Computed values

compound & case & functional & remark & result \\
\hline
α-cristobalite SiO$_{2}$(101) terminated by 4.9 non-geminal single silanol groups per nm² & reaction O-VOCl2* + H → O-VOCl* + HCl (ligand's removal by a hydrogen atom; following O-H* + VOCl3 → O-VOCl2* + HCl; the grafted V is bonded to one O of the surface), 1.63 nm² cell & rev-vdW-DF2//r2SCAN+rVV10 & not checked against measurements & E$_{ads}$ of the unreacted molecule (negative = bound) -0.04 eV; net reaction energy including product desorption, from separated reactants to separated products -1.25 eV; reaction energy excluding product desorption (separated reactants to adsorbed products) -1.56 eV; product desorption energy 0.31 eV \\
clean Si(111)-(2×2) with adatoms & reaction Al(CH3)3(g) → Al(CH3)2* + CH3* (dissociative adsorption; Al(CH3)2 goes to the Si rest atom and CH3 to the Si adatom) at an adatom and the nearest rest atom (bare Si and bare Si), 1.54 nm² cell & rev-vdW-DF2//r2SCAN+rVV10 & not checked against measurements & E$_{ads}$ of the unreacted molecule (negative = bound) -1.07 eV; product energy referenced to the separated reactants -2.10 eV \\
Si$_{3}$N$_{4}$ (amorphous, surface NH$_{2}$: 4.3 nm⁻², surface NH: 4.3 nm⁻²) & etch step (*N)Si(OH)3 + H2O(g) → *NH + Si(OH)4(g) (H2O breaking the last Si-N back bond; once the site has reacted with 2 H2O), at the Si that starts bonded to O at 1.62, O at 1.64, O at 1.64 and N at 1.75 Å, whose 1.75 Å bond breaks, 1.16 nm² cell & RPBE//r2SCAN+rVV10 & not checked against measurements; one patch of a glass that a learned potential made; one site of one small amorphous model; the surface is metastable, as it has a lower form & adsorption energy ΔE$_{ads}$ of the unreacted species (more negative = more strongly bound) -0.21 eV \\
mono-H-terminated Ge(111), one H per top-layer Ge & etch step (*Ge)GeCl3 + H(g) → *Ge• + GeHCl3(g) (H• breaking the last Ge-Ge back bond), 1.25 nm² cell & HSE06-D3(BJ)//r2SCAN+rVV10 with a ωB97M-V cluster correction & not checked against measurements & adsorption energy E$_{ads}$ prior to reaction, with negative values for exothermic adsorption 0.05 eV \\